According to DFT (r2SCAN), RhCuZn6 (space group Pmm2) has a states at the Fermi level of 0.27 per eV per atom.